low-density amorphous InGaZnO4 (5.53 g/cm³), O atom (bonded to 2 In, 1 Ga and 1 Zn; 3.49 Å from the defect) at interstitial H (charge +1; as a hydroxyl; nearest metals In at 2.5 Å, Zn at 2.6 Å, Zn at 2.8 Å, Ga at 2.9 Å and Zn at 3.2 Å) by HSE06 on r2SCAN geometries (remark: such values missed their lab check; a learned potential made the glass) => C_Q (e²qQ/h) of ¹⁷O -2.32 MHz